Computed values

formula; case; method; remark; result
GaN (11-20) surface, otherwise clean; "reaction H2(g) + C2H5* → H* + C2H6(g) (exchange with a surface group; the molecule's H atom bonds to the surface group's C atom, and the rest of the molecule stays on the surface) at a surface Ga atom, H on an adjacent N, 1.14 nm² surface cell"; r2SCAN+rVV10; not checked against measurements; "reactant adsorption energy (negative if bound) -0.14 eV; E_rxn (separated products vs. separated reactants) -0.06 eV; reaction energy to the adsorbed product state, referenced to the separated reactants, before desorption -0.45 eV; desorption energy of the gaseous product 0.39 eV"
clean Mo(110); "reaction PhCOOH → C7H5O2* + H* (by O-H scission; PhCOOH = benzoic acid), 1.12 nm² surface unit cell"; r2SCAN+rVV10; -; "dTS(O–H) of the bond cleaved in the reaction 1.26 Å; minimum possible magnitude of the transition state's imaginary frequency 1451 cm⁻¹; zero-point correction to the activation energy measured from the separated reactants -0.32 eV"